crystal; symmetry; case; theory; remark; result
HfZr₄In; P4/mmm; -; LDA; -; volume 21.4 Å³ per atom
InAlWO₆; P-31c; (11-20) plane strained biaxially by -2.4%; GGA-PBEsol; -; mean electron effective mass 1.02 electron masses
AgCu2Cl4; P-42m; at 4 GPa; r²SCAN; -; "lattice constant a 5.112 Å; lattice constant c 5.543 Å; density 4.319 g/cm³; mean distance to the nearest neighbour 2.283 Å; shortest distance from Cl to its first shell of neighbours 2.251 Å; longest distance from Cl to its first shell of neighbours 2.472 Å"
Sc₅SiTe₄; I4/m; (001) plane strained biaxially by +1.5%; PET-OMAD-S (machine-learned potential); -; volume 24.1 Å³ per atom
LiBaSbICl5; P1; -; HSE06; -; calculated smallest direct gap 3.820 eV
ordered Hg₀.₁₂₅Mg₀.₈₇₅S₀.₇₅Se₀.₂₅; P3m1; -; PET-OMat-S (machine-learned potential); without LO-TO splitting; highest zone-center phonon frequency 382 cm⁻¹
Pd₃Al; Cmmm; at the lattice parameters of Ni₃Al; GGA-PBEsol; -; "mean distance to the nearest neighbour 2.446 Å; mean distance from the Pd site to its 12 nearest neighbours 2.505 Å"
Cd₃HfSe₂Br₆; P2₁/c; -; HSE12s; -; calculated band gap 3.31 eV